DFT results

Crystal	System	Functional	Remark	IR intensity per cell with the field normal to the surface [km/mol]
amorphous SiO2 with 4.1 OH per nm²	band of the O-H stretch of hydrogen-bonded OH bonded to Si (one mode per cell) at the reacting site after the step O-H* + (O)2Hf(C5H5)(NMe2)* → (O)3Hf(C5H5)* + HNMe2 (earlier: HfCp(NMe2)3 binds at O-H and loses NMe2 as HNMe2, then the grafted group loses NMe2 as HNMe2 to another O-H), 1.5 nm² cell	PBEsol	not checked against measurements; one small patch, and a learned potential made the glass; the product may have lower forms	0.0